DFT results

Q: What does r2SCAN+rVV10 give for the (010) surface of Tl2Re3Cl18 (P1, no. 1) (remark: may be polar)?
A: The surface energy is 0.15 J/m².

Task: estimate the r2SCAN result for the (210) surface of V2MoIn (Fm-3m).
Answer: surface energy 2.06 J/m²

Q: What does r2SCAN give for the (12-32) surface of Nb2VMn3 (R-3m, no. 166)?
A: The surface energy is 2.52 J/m².

Task: estimate the r2SCAN result for the (211) surface of NbV5Au2 (P-4m2).
Answer: surface energy 2.34 J/m²

Q: What does r2SCAN give for the (10-1) surface of Sr2CoPd2Si (C2/m, no. 12) (remark: perhaps lowered by a distortion)?
A: The surface energy is 0.54 J/m².

Task: estimate the r2SCAN result for the (013) surface of Mn2ZnAl3 (Pmma, no. 51).
Answer: surface energy 1.16 J/m²

Task: estimate the r2SCAN result for the (103) surface of α-tungsten disilicide.
Answer: surface energy 2.57 J/m²

Task: estimate the r2SCAN result for the (02-21) surface of Hf2MnAl3 (R-3m, no. 166).
Answer: surface energy 1.90 J/m²

Task: estimate the r2SCAN result for the (0001) surface of LiNbN2 (R-3m, no. 166) (remark: may be polar).
Answer: surface energy 1.90 J/m²

Q: What does r2SCAN give for the (111) surface of Pd2TiIn (Fm-3m)?
A: The surface energy is 1.61 J/m².

Q: What does r2SCAN give for the (010) surface of Cr2GeN (Cmcm)?
A: The surface energy is 1.06 J/m².

Task: estimate the r2SCAN result for the (0001) surface of MgAlNbWN4 (P3m1, no. 156).
Answer: surface energy 2.44 J/m²

Q: What does r2SCAN+rVV10 give for the (101) surface of Bi2FeMoO7 (P41)?
A: The surface energy is 0.78 J/m².

Task: estimate the r2SCAN+rVV10 result for the (100) surface of Li3NbTe4 (P-43m, no. 215) (remark: may be polar).
Answer: surface energy 0.38 J/m²

Q: What does r2SCAN give for the (210) surface of BeAl2O4 (Fd-3m)?
A: The surface energy is 2.06 J/m².

Q: What does r2SCAN+U give for the (001) surface of Mo2O5 (C2/m)?
A: The surface energy is 0.18 J/m².

Q: What does r2SCAN give for the (10-1) surface of Sr8Ru4WTeO24 (C2/m, no. 12)?
A: The surface energy is 1.01 J/m².

Q: What does r2SCAN give for the (101) surface of V2Fe4ZnSi (P4/mmm)?
A: The surface energy is 2.48 J/m².

Q: What does r2SCAN give for the (20-21) surface of Mn2Fe3Ge (P6_3/mmc, no. 194)?
A: The surface energy is 1.83 J/m².

Q: What does r2SCAN+rVV10 give for the (001) surface of SnTaO2N (P-1, no. 2)?
A: The surface energy is 0.14 J/m².

Task: estimate the r2SCAN result for the (001) surface of BaCaB4C4 (P4/nbm) (remark: may be polar).
Answer: surface energy 1.54 J/m²

Task: estimate the r2SCAN result for the (02-21) surface of ZrTiVMn3 (P-3m1).
Answer: surface energy 2.07 J/m²

Task: estimate the r2SCAN result for the (10-11) surface of Ti2Nb7MoTe16 (P-6m2, no. 187).
Answer: surface energy 0.64 J/m²

Q: What does r2SCAN+rVV10 give for the (311) surface of clausthalite (lead selenide)?
A: The surface energy is 0.48 J/m².